Simulation summary

| Formula | System | Method | Remark | Result |
|---|---|---|---|---|
| decomposition of adsorbed Al(CH₃)₂Cl to adsorbed Al(CH₃)Cl and adsorbed CH₃ on Al/Rh-terminated RhAl(110) | - | harmonic transition-state theory on r²SCAN+rVV10//rev-vdW-DF2 | the same calculation in rev-vdW-DF2 missed its lab check on barriers | base-10 logarithm of the forward reaction rate constant in s⁻¹ at 200 °C 12.6; base-10 logarithm of the forward reaction rate constant in s⁻¹ at 300 °C 12.6; base-10 logarithm of the forward reaction rate constant in s⁻¹ at 400 °C 12.6; log10 k_b (s⁻¹ per site, unit coverages) at 300 °C 10.3; log10 of the reaction probability per gas-surface collision at 300 °C 0.0 |
| gas-phase reaction HfCl4 → HfCl3 + Cl | - | r²SCAN+rVV10//PBE0-D3(BJ) | not checked against measurements | molar enthalpy of reaction at 298 K 506.1 kJ/mol |
| gaseous Ir(SiH2Cl)Cl2 | - | ωB97X-D3(BJ) | - | magnitude of the dipole moment 0.96 D |
| titanium-doped HfO₂, orthorhombic, space group Pbcn (No. 60), 6.25% cation-site doping | -3% biaxial strain relative to the polar phase's (001) plane, lowest-energy orientation for this phase, one Hf₃₀Ti₂O₆₄ SQS cell | PBEsol | not checked against measurements | calculated band-gap energy (counting any defect levels) 3.63 eV |
| dissociative ionization of gaseous SrBr₂ into SrBr + Br⁺ + 2 e⁻ by electron impact | - | CCSD(T)//ωB97X-D3(BJ) | not checked against measurements | 0 K thermochemical threshold energy 15.96 eV |
| gaseous Ag(OH) | name: hydroxosilver | binary-encounter-Bethe (BEB) theory on Hartree-Fock orbitals with an ωB97M-V threshold | not checked against measurements; Hartree-Fock's electronic state may differ from DFT's | total electron-impact ionization cross section at 70 eV 7.30 Å²; total electron-impact ionization cross section at 100 eV 7.40 Å²; total electron-impact ionization cross section at 200 eV 6.36 Å²; total electron-impact ionization cross section at 500 eV 4.03 Å²; total electron-impact ionization cross section at 1000 eV 2.52 Å² |
| Ti(CH₃)₂Cl₂(a) → Ti(CH₃)Cl₂(a) + CH₃(a) at the Al-terminated Al₃Ti(110) surface | - | rev-vdW-DF2 | the saddle has no imaginary mode on a rigid slab | titanium-carbon distance in the activated complex (bond being broken) 3.73 angstrom; net Bader charge on the adsorbate in the activated complex -1.80 e; ΔZPE‡ (forward) -0.05 eV |
| isolated slab with 2 metal-atom layers built from bulk non-polar Pbcn HfO₂ in the (001) orientation | indices in the a, b, c = 4.9, 5.7, 5.2 Å setting, adsorbate-free | r²SCAN+rVV10 | not checked against measurements; the film left that phase as it relaxed, and what it became depends on the search | mean effective coordination number CN_eff for cation plane 1 from the top surface and its counterpart from the bottom surface 4.9 |